Within r2SCAN meta-GGA, a neutral In vacancy in MnIn2SnO6 (R-3) (30-atom cell) (remark: not the ground state) is found to have an average DOS within approximately ±0.4 eV of the Fermi level of 0.029 states/eV per atom, a spin polarization near the Fermi level of 99.66 %, a total magnetization of the cell of 12 Bohr magnetons and a maximum spin magnetic moment on a single atom of 4.473 Bohr magnetons.

Within HSE06 hybrid DFT, a substitutional Cd impurity at the Si site in ZrCo2Si2 (No. 139) (site fraction 1/10) is found to have an average DOS within approximately ±0.4 eV of the Fermi level of 0.311 states/eV per atom.

Within GGA-PBEsol, a neutral In monovacancy in InNi5P (No. 123) (supercell size: 28 atoms) is found to have an average DOS within approximately ±0.4 eV of the Fermi level of 0.962 states/eV per atom.

Within GGA-PBEsol, MnMg15 (No. 187) is found to have an average DOS within approximately ±0.4 eV of the Fermi level of 0.450 states/eV per atom, a spin polarization near the Fermi level of -22.27 % and a maximum spin magnetic moment on a single atom of 3.896 Bohr magnetons.

Within GGA-PBEsol, a substitutional Cd impurity at the Mn site in Mn2YO6 (No. 162) (site fraction 1/6) is found to have an average DOS within approximately ±0.4 eV of the Fermi level of 0.500 states/eV per atom, a spin polarization near the Fermi level of 95.78 %, a total magnetization of the cell of 10 Bohr magnetons and a maximum spin magnetic moment on a single atom of 1.978 Bohr magnetons.

A neutral S monovacancy (next to 1 Fe and 3 Ni) in Ni4CoFeS8 (No. 119) (supercell size: 28 atoms) was studied in GGA-PBEsol, where its average DOS within approximately ±0.4 eV of the Fermi level equals 0.565 states/eV per atom, its spin polarization near the Fermi level equals -12.70 %, its total magnetization of the cell equals 2.095 Bohr magnetons and its maximum spin magnetic moment on a single atom equals 2.176 Bohr magnetons.

Within SOGGA, a substitutional K impurity at the Sr site in Zn5Sr (No. 191) (site fraction 1/6) is found to have an average DOS within approximately ±0.4 eV of the Fermi level of 0.390 states/eV per atom.

Within GGA-PBEsol, CsCl-type RhIn (Pm-3m) is found to have an average DOS within approximately ±0.4 eV of the Fermi level of 0.503 states/eV per atom.

Within GGA-PBEsol, V3Nb4C2N5 (No. 44) is found to have an average DOS within approximately ±0.4 eV of the Fermi level of 0.592 states/eV per atom, a spin polarization near the Fermi level of 8.11 % and a maximum spin magnetic moment on a single atom of 0.702 Bohr magnetons.

Within GGA-PBEsol, Cd substituting for Ag in AgSn5 (Fmmm) (1 in 4) is found to have an average DOS within approximately ±0.4 eV of the Fermi level of 0.470 states/eV per atom.

A neutral Y-on-Rh antisite in AuRh3Y2 (No. 166) (supercell size: 24 atoms) was studied in r2SCAN meta-GGA, where its average DOS within approximately ±0.4 eV of the Fermi level equals 0.735 states/eV per atom.

Within r2SCAN meta-GGA, a neutral Ge monovacancy in Zn2BaGeSi (No. 107) (supercell size: 25 atoms) is found to have an average DOS within approximately ±0.4 eV of the Fermi level of 0.232 states/eV per atom.

Within r2SCAN meta-GGA, Sn6GeSi3 (No. 1) is found to have an average DOS within approximately ±0.4 eV of the Fermi level of 0.116 states/eV per atom.

A substitutional Au impurity at the Cu site (next to 5 In and 9 Ni) in In4Cu3Ni5 (No. 156) (site fraction 1/9) was studied in r2SCAN meta-GGA, where its average DOS within approximately ±0.4 eV of the Fermi level equals 0.542 states/eV per atom.

Within rev-vdW-DF2, a substitutional Bi impurity at the Sn site in Sn2CoTa6 (No. 157) (site fraction 1/6) is found to have an average DOS within approximately ±0.4 eV of the Fermi level of 0.672 states/eV per atom.

C substituting for N (next to 1 Hf and 5 Zr) in Hf2Zr3NbN6 (P4mm) (16.7% C) was studied in vdW-DF3-opt2, where its average DOS within approximately ±0.4 eV of the Fermi level equals 0.292 states/eV per atom.

Within vdW-DF3-opt2, Zn2Cu3Ta (No. 123) is found to have an average DOS within approximately ±0.4 eV of the Fermi level of 0.413 states/eV per atom.

Within SOGGA, AlCr3Hf2 (No. 166) is found to have an average DOS within approximately ±0.4 eV of the Fermi level of 1.088 states/eV per atom.

Al3Zn4AuLa2 (No. 115) was studied in mBEEF, where its average DOS within approximately ±0.4 eV of the Fermi level equals 0.474 states/eV per atom.

Within r2SCAN+rVV10, a neutral Si monovacancy in Ir2Ca2GeSi (No. 99) (supercell size: 24 atoms) is found to have an average DOS within approximately ±0.4 eV of the Fermi level of 0.467 states/eV per atom.

Within r2SCAN+rVV10, CoPt3Al4 (R3) is found to have an average DOS within approximately ±0.4 eV of the Fermi level of 0.509 states/eV per atom and a mixing energy relative to PtAl and CoAl in the P213 structure of 32.34 meV per atom.

A substitutional Sn impurity at the Ga site in AlGa2Ir3 (No. 123) (site fraction 1/8) was studied in HSE06 hybrid DFT (remark: doubtful: the average over energy may be far from the value at the Fermi level itself, and can even change the other way), where its average DOS within approximately ±0.4 eV of the Fermi level equals 0.211 states/eV per atom.

Al4N2PSb (No. 8) was studied in TM (remark: doubtful: the cells may differ in a second way, such as a distortion that only some of them made, so their differences needn't come from the stated change), where its average DOS within approximately ±0.4 eV of the Fermi level equals 0.177 states/eV per atom.

Sn3Si5C6Ge2 (No. 160) was studied in optB88-vdW, where its average DOS within approximately ±0.4 eV of the Fermi level equals 0.133 states/eV per atom.